PET-OMat-S (machine-learned potential) gives zinc-blende AlP [F4̄3m] (under biaxial strain of +1% in the (001) plane) an energy relative to the unstrained cell of 1.591 meV/atom and a mean in-plane stress, positive in tension of 1.223 GPa.

PBEsol gives rock-salt PbSe [Fm-3m] (+1.2% uniaxial strain along [001]) an energy relative to the unstrained cell of 1.614 meV/atom and a uniaxial stress, positive in tension of 1.515 GPa.

PET-OMat-S (machine-learned potential) gives rorisite (CaFCl) [P4/nmm] (+3% biaxial strain in the (001) plane, other dimensions held) an energy relative to the unstrained cell of 11.64 meV/atom and a mean in-plane stress, positive in tension of 3.325 GPa.

LDA gives ordered Sc₀.₅In₀.₅N [P3m1] (under biaxial strain of -2% in the (0001) plane) an energy relative to the unstrained cell of 8.100 meV/atom and a mean in-plane stress, positive in tension of -4.604 GPa.

LDA predicts that NaNCO [R3m] (+2.4% biaxial strain in the (0001) plane, other dimensions held) has an energy relative to the unstrained cell of 2.717 meV/atom and a mean in-plane stress, positive in tension of 1.319 GPa.

PET-OMAD-S (machine-learned potential) gives ringwoodite (Mg₂SiO₄) ([001] axis strained uniaxially by +0.8%) an energy relative to the unstrained cell of 0.478 meV/atom and a uniaxial stress, positive in tension of 1.995 GPa.

PET-OMAD-S (machine-learned potential) gives AlN ([112̄0] axis strained uniaxially by -1.5%) an energy relative to the unstrained cell of 2.373 meV/atom and a uniaxial stress, positive in tension of -4.852 GPa.

PET-MAD-S 1.6 (machine-learned potential) predicts that rutile RuO₂ (under biaxial strain of +3% in the (001) plane) has an energy relative to the unstrained cell of 21.02 meV/atom and a mean in-plane stress, positive in tension of 10.13 GPa.

PET-MAD-S 1.6+D3(BJ) (machine-learned potential) predicts that ordered In₀.₅Ga₀.₅N [P3m1] (under biaxial strain of -2% in the (0001) plane) has an energy relative to the unstrained cell of 11.09 meV/atom and a mean in-plane stress, positive in tension of -6.890 GPa.

GFN1-xTB (tight binding) predicts that B₂NP [P3m1] (uniaxial [11̄00] strain of +2.4%, laterally clamped) has an energy relative to the unstrained cell of 6.393 meV/atom and a uniaxial stress, positive in tension of 8.996 GPa.

GFN1-xTB (tight binding) predicts that w-BN [P63mc] (+1.5% shear strain between [1-100] and [0001]) has an energy relative to the unstrained cell of 1.280 meV/atom and a shear stress of 4.626 GPa.

PET-OMat-S (machine-learned potential) predicts that InP ([001] axis strained uniaxially by -2.25%) has an energy relative to the unstrained cell of 2.043 meV/atom and a uniaxial stress, positive in tension of -1.107 GPa.

PBEsol gives Ruddlesden-Popper Sr₂TiO₄ ([001] axis strained uniaxially by -1.5%) an energy relative to the unstrained cell of 2.168 meV/atom and a uniaxial stress, positive in tension of -3.312 GPa.

MACE-MPA-0 (machine-learned potential) gives InB₃N₄ [P4̄3m] ((001) biaxial strain, ε∥ = +1.5%, ε⊥ = 0) an energy relative to the unstrained cell of 6.099 meV/atom and a mean in-plane stress, positive in tension of 7.901 GPa.

r2SCAN gives A15 Nb₃Sn (under biaxial strain of +1% in the (001) plane) (remark: doubtful) an energy relative to the unstrained cell of -1.412 meV/atom.

LDA predicts that ordered AlP₀.₅Sb₀.₅ [P4̄m2] ([110] axis strained uniaxially by -1.2%) has an energy relative to the unstrained cell of 0.778 meV/atom and a uniaxial stress, positive in tension of -0.857 GPa.